Calculated properties

Compound, Symmetry, Method, Result
ScInIrO6, P-31c, r2SCAN, mean Sc Bader volume 8.2 Å³; mean In Bader volume 11.9 Å³; mean Ir Bader volume 10.6 Å³; mean O Bader volume 12.7 Å³
CdS, P42/mnm, r2SCAN+rVV10, mean Cd Bader volume 21.2 Å³; mean S Bader volume 31.4 Å³
cubic Laves phase LuAl2, -, r2SCAN, mean Lu Bader volume 16.7 Å³; mean Al Bader volume 20.2 Å³
orthorhombic Sr3Pd4As4, "Pmmm, no. 47", r2SCAN, mean Sr Bader volume 18.4 Å³; mean Pd Bader volume 22.2 Å³; mean As Bader volume 23.6 Å³
tetragonal Ti2VNi9, "P4/mmm, no. 123", r2SCAN, mean Ti Bader volume 8.8 Å³; mean V Bader volume 9.3 Å³; mean Ni Bader volume 12.0 Å³
SrCaZn2Ga2, P-3m1, r2SCAN, mean Sr Bader volume 21.1 Å³; mean Ca Bader volume 13.3 Å³; mean Zn Bader volume 23.2 Å³; mean Ga Bader volume 27.4 Å³
monoclinic NiNbO4, "C2/m, no. 12", r2SCAN+U, mean Ni Bader volume 7.6 Å³; mean Nb Bader volume 9.7 Å³; mean O Bader volume 13.6 Å³
monoclinic Cs3LaBi2Se6, "C2/m, no. 12", r2SCAN+rVV10, mean Cs Bader volume 38.2 Å³; mean La Bader volume 22.6 Å³; mean Bi Bader volume 24.4 Å³; mean Se Bader volume 37.6 Å³
tetragonal TiPd3Pt4, "I4/mmm, no. 139", r2SCAN, mean Ti Bader volume 8.7 Å³; mean Pd Bader volume 14.4 Å³; mean Pt Bader volume 17.1 Å³
tetragonal Ti2CuSb3, "P-4m2, no. 115", r2SCAN, mean Ti Bader volume 11.4 Å³; mean Cu Bader volume 15.4 Å³; mean Sb Bader volume 26.7 Å³
triclinic BiTiAsO5, "P-1, no. 2", r2SCAN+rVV10, mean Bi Bader volume 20.8 Å³; mean Ti Bader volume 7.1 Å³; mean As Bader volume 15.7 Å³; mean O Bader volume 13.6 Å³
monoclinic CaTi3(BO3)4, "C2, no. 5", r2SCAN+U, mean Ca Bader volume 12.1 Å³; mean Ti Bader volume 7.8 Å³; mean B Bader volume 1.5 Å³; mean O Bader volume 13.7 Å³
rhombohedral Ir3Sn4, "R-3m, no. 166", r2SCAN, mean Ir Bader volume 22.6 Å³; mean Sn Bader volume 18.6 Å³
Mo2Rh3Pt3, P-6m2, r2SCAN, mean Mo Bader volume 12.4 Å³; mean Rh Bader volume 14.5 Å³; mean Pt Bader volume 16.2 Å³
LaTeCl, P4/nmm, r2SCAN+rVV10, mean La Bader volume 21.6 Å³; mean Te Bader volume 39.9 Å³; mean Cl Bader volume 23.6 Å³
orthorhombic ZrCuB, "Cmcm, no. 63", r2SCAN, mean Zr Bader volume 12.8 Å³; mean Cu Bader volume 15.0 Å³; mean B Bader volume 10.7 Å³